Simulation summary

We ran HSE06 hybrid DFT on a thin film exposing the (100) face of Au$_3$Sn$_4$ (about 8 Å thick (on the ordered crystal's own axes), with In for the outermost Sn) and found that its computed E$_g$ is 0.00 eV.
When the (10-11) surface of NbMo6 (R-3m) (7.6 Å film) is calculated with PBEsol+DMFT, the computed E$_g$ is 0.00 eV.
We ran mBEEF on trigonal RbKCd$_2$As$_2$ (P$\bar{3}$m1, #164) (remark: doubtful: the gap is so narrow that the bands may be crossed or inverted) and found that its computed E$_g$ is 0.06 eV.
We ran N12 on rhombohedral IrRh$_2$Ni$_2$Al$_5$(11$\bar{2}$0) (R3m, #160) (6.2 Å film) and found that its computed E$_g$ is 0.00 eV.
We ran HSE06 hybrid DFT on monoclinic silver nickelate(001) (C2/c, #15) (7.4 Å film) and found that its computed E$_g$ is 1.23 eV.
When tetragonal BeZnGe$_2$As$_4$(100) (I$\bar{4}$2m, #121) (5.5 Å film) is calculated with r2SCAN meta-GGA, the computed E$_g$ is 0.00 eV.
When hexagonal MnPt$_3$(0001) (P6$_3$/mmc, #194) (4.5 Å film) is calculated with HSEsol, the computed E$_g$ is 0.00 eV.
We ran r2SCAN+SOC on tetragonal Ta$_2$MoSi$_2$ (P4/mbm, #127) and found that its computed E$_g$ is 0.00 eV.
When monoclinic Pd$_2$Au$_2$Ag$_3$(001) (C2/m, #12) (12.5 Å film) is calculated with r2SCAN+SOC, the computed E$_g$ is 0.00 eV.
We ran HSE06 hybrid DFT on rhombohedral PtPdNi$_2$(11$\bar{2}$0) (R3m, #160) (6.7 Å film) and found that its computed E$_g$ is 0.00 eV.
We ran HSE12s on monoclinic Ba$_3$PdPt$_2$Mn$_3$Ga$_3$ (Cm, #8) and found that its computed E$_g$ is 0.00 eV.
We ran HSE06 hybrid DFT on a thin film exposing the (100) face of SrAuBi$_2$ (about 7 Å thick (on the ordered crystal's own axes), with Ba for the outermost Sr) and found that its computed E$_g$ is 0.00 eV.
When monoclinic Lu$_3$ScH$_4$O$_4$Se$_4$ (Cm, #8) is calculated with B3PW91, the computed E$_g$ is 3.27 eV.
We ran HSE06 hybrid DFT on a thin film exposing the (100) face of Na$_3$CrO$_4$ (about 10 Å thick (on the ordered crystal's own axes), with S for the outermost O) (remark: doubtful) and found that its computed E$_g$ is 1.59 eV.
When trigonal Hf$_4$Sb$_2$AsP(11$\bar{2}$0) (P$\bar{3}$m1, #164) (5.7 Å film) is calculated with HSE06 hybrid DFT, the computed E$_g$ is 0.00 eV.
We ran DFT-LDA on a thin film exposing the (11$\bar{2}$0) face of Hf$_4$InC$_2$Sb (about 8 Å thick (on the ordered crystal's own axes), with Bi for the outermost Sb) and found that its computed E$_g$ is 0.00 eV.
We ran HSE06 hybrid DFT on orthorhombic GeSi$_3$ (Pmmn, #59) and found that its computed E$_g$ is 1.09 eV.
We ran TPSS on orthorhombic manganese tetraboride (Pnnm, #58) and found that its computed E$_g$ is 0.00 eV.
We ran r2SCAN+rVV10 on rhombohedral lanthanum cobalt manganite (R$\bar{3}$, #148) and found that its computed E$_g$ is 0.00 eV.
When the (100) surface of Na2Tl3Br5 (C2/m) (12.7 Å film) is calculated with HSE03, the computed E$_g$ is 3.45 eV.
When tetragonal Sc$_5$IrNi$_4$(110) (P4/mmm, #123) (4.4 Å film) is calculated with HSE06 hybrid DFT, the computed E$_g$ is 0.00 eV.
We ran WC on tetragonal IrRh$_2$ (I4$_1$/amd, #141) and found that its computed E$_g$ is 0.00 eV.
When Nb4TeSe3S4 (Pm) is calculated with r2SCAN+D3(BJ), the computed E$_g$ is 0.00 eV.
We ran HSE12s on triclinic Sr$_7$Ca$_3$(001) (P$\bar{1}$, #2) (10.2 Å film) and found that its computed E$_g$ is 0.00 eV.